Calculated properties

* InN, (11-20) face, 5.3-Å-thick slab: vdW-DF-cx electron affinity 4.71 eV [experiment: InN (P63mc): electron affinity = 5.8 eV]
* MoNbSe4 in Pmmn, 2D sheet, thickness 1 layer: PBE+D3(BJ) density of states within about 0.2 eV of the Fermi level 0.686 states/eV per atom
* In2TeS in Pmn21, (100) face, 4.2-Å-thick slab: r2SCAN+rVV10 calculated smallest direct gap 1.428 eV
* AlGa2In2As5 in R3m: DFT (PBEsol) elastic constant C44 29.32 GPa, Poisson's ratio (Hill average) 0.280, Vickers hardness (empirical estimate) 4.891 GPa, longitudinal speed of sound in a polycrystal 4.544 km/s, transverse speed of sound in a polycrystal 2.512 km/s, elastic Debye temperature 285.2 K